First-principles data

Q: What does r2SCAN meta-GGA give for a single additional Ga atom in Ti5Si3 in No. 193 (on a Si site, having kicked out the Si atom)?
A: The local magnetic moment on Ga is 0 μB, the V_rel is 15.5 Å³, the shortest gallium-titanium distance is 2.62 Å and the shortest gallium-silicon distance is 3.00 Å.